Computed values

## InGa3Al2P2As4 (P1), P1 order with 43% unlike pairs
DFT-PBEsol results
energy relative to the P1 order with 50% unlike pairs: 4.353 meV/atom